Task: estimate the r²SCAN result for an O atom (bonded to 4 In at 2.10 to 2.64 Å) in amorphous phase of In-Ga-Zn-O with 3:2:1 cation stoichiometry (defect-free, quenched sample 8) (remark: such values missed their lab check; a learned potential made the glass).
Answer: quadrupole coupling C_Q of ¹⁷O 3.08 MHz and field-gradient asymmetry η 0.30

Task: estimate the r²SCAN result for an O atom (bonded to 1 In and 2 Zn; 3.32 Å from the defect) at an O vacancy (charge 0; the missing O was bonded to 1 In and 3 Zn; nearest metals In at 1.5 Å, Zn at 1.9 Å, Zn at 2.2 Å, Zn at 2.9 Å and Zn at 3.3 Å) in a-In-Zn-O (cation ratio In:Zn = 1:1) (remark: such values missed their lab check; a learned potential made the glass).
Answer: quadrupole coupling C_Q of ¹⁷O 3.85 MHz and field-gradient asymmetry η 0.78

Q: What does LAK on r2SCAN geometries give for an O atom (bonded to 2 In and 1 Ga; 2.78 Å from the defect) at interstitial H (charge +1; as a hydroxyl; nearest metals Ga at 2.4 Å, In at 2.8 Å, Ga at 2.8 Å, In at 3.0 Å and Ga at 3.1 Å) in a-In-Ga-O (cation ratio In:Ga = 1:2) (remark: such values missed their lab check; a learned potential made the glass)?
A: The quadrupole coupling C_Q of ¹⁷O is 5.44 MHz.

Q: What does HSE06 on r2SCAN geometries give for an O atom (bonded to 3 In at 2.02 to 2.15 Å) in non-crystalline In$_2$O$_3$ (defect-free, quenched sample 6) (remark: such values missed their lab check; a learned potential made the glass)?
A: The quadrupole coupling C_Q of ¹⁷O is 4.58 MHz.

Task: estimate the r²SCAN result for an O atom (bonded to 4 In; 3.28 Å from the defect) at an O vacancy holding one H (charge +1; as H on metal; the missing O was bonded to 1 In and 2 Zn; nearest metals Zn at 1.8 Å, Zn at 1.9 Å, In at 2.0 Å, In at 3.2 Å and In at 3.7 Å) in a-In-Zn-O (cation ratio In:Zn = 5:1) (remark: such values missed their lab check; a learned potential made the glass).
Answer: quadrupole coupling C_Q of ¹⁷O 3.21 MHz and field-gradient asymmetry η 0.75

Task: estimate the LAK on r2SCAN geometries result for an O atom (bonded to 1 In and 2 Ga; 3.93 Å from the defect) at an O vacancy holding two H (charge 0; as two H on metals; the missing O was bonded to 1 In and 2 Ga; nearest metals Ga at 1.6 Å, Ga at 2.1 Å, In at 2.4 Å, Ga at 3.2 Å and Ga at 3.6 Å) in a-In-Ga-O (cation ratio In:Ga = 1:5) (remark: such values missed their lab check; a learned potential made the glass).
Answer: quadrupole coupling C_Q of ¹⁷O 4.89 MHz

Q: What does LAK on r2SCAN geometries give for an O atom (bonded to 1 In, 1 Ga and 1 Zn; 3.91 Å from the defect) at interstitial H (charge -1; as a hydroxyl; nearest metals Ga at 2.3 Å, Zn at 2.6 Å, In at 2.7 Å, Ga at 2.8 Å and In at 2.8 Å) in amorphous In-Ga-Zn oxide (In:Ga:Zn = 3:1:2) (remark: such values missed their lab check; a learned potential made the glass; it may ionize in a larger cell; metals trap two of the electrons, and in HSE06 such forms are almost never as stable as charge +1)?
A: The quadrupole coupling C_Q of ¹⁷O is -3.33 MHz.

Task: estimate the HSE06 on r2SCAN geometries result for an O atom (bonded to 2 In, 1 Ga and 1 Zn; 3.89 Å from the defect) at interstitial H (charge -1; as H on metal; nearest metals In at 1.9 Å, In at 2.0 Å, Ga at 3.0 Å, Ga at 3.2 Å and In at 3.4 Å) in amorphous In-Ga-Zn oxide (In:Ga:Zn = 2:3:1) (remark: such values missed their lab check; a learned potential made the glass; the structure isn't a minimum in HSE06; usually not the lowest form at this charge; the sign means little, as η is near 1).
Answer: quadrupole coupling C_Q of ¹⁷O 1.73 MHz

Q: What does HSE06 on r2SCAN geometries give for an O atom (bonded to 1 In and 3 Zn; 3.14 Å from the defect) at an O vacancy holding two H (charge 0; as two H on metals; the missing O was bonded to 2 In and 2 Zn; nearest metals Zn at 2.1 Å, Zn at 2.1 Å, In at 2.2 Å, In at 2.8 Å and Zn at 3.2 Å) in a-In-Zn-O (cation ratio In:Zn = 1:5) (remark: such values missed their lab check; a learned potential made the glass)?
A: The quadrupole coupling C_Q of ¹⁷O is -1.70 MHz.

Q: What does r²SCAN give for an O atom (bonded to 2 Ga and 2 Zn at 1.89 to 2.20 Å) in a-Ga-Zn-O (cation ratio Ga:Zn = 1:2) (defect-free, quenched sample 5) (remark: such values missed their lab check; a learned potential made the glass)?
A: The quadrupole coupling C_Q of ¹⁷O is 2.03 MHz and the field-gradient asymmetry η is 0.87.

Q: What does LAK on r2SCAN geometries give for an O atom (bonded to 1 In and 2 Ga; 1.82 Å from the defect) at interstitial H (charge +1; as a hydroxyl; nearest metals Ga at 2.4 Å, In at 2.6 Å, Ga at 2.8 Å, Ga at 2.9 Å and In at 3.0 Å) in a-In-Ga-O (cation ratio In:Ga = 2:1) (remark: such values missed their lab check; a learned potential made the glass)?
A: The quadrupole coupling C_Q of ¹⁷O is 4.84 MHz.

Q: What does LAK on r2SCAN geometries give for an O atom (bonded to 3 Ga; 2.62 Å from the defect) at an O vacancy (charge +2; the missing O was bonded to 2 Ga and 1 Zn; nearest metals Ga at 2.2 Å, Zn at 2.5 Å, Ga at 2.9 Å, Ga at 3.0 Å and Ga at 3.2 Å) in amorphous In-Ga-Zn oxide (In:Ga:Zn = 1:4:1) (remark: such values missed their lab check; a learned potential made the glass; includes a lasting rearrangement of the glass)?
A: The quadrupole coupling C_Q of ¹⁷O is 5.25 MHz.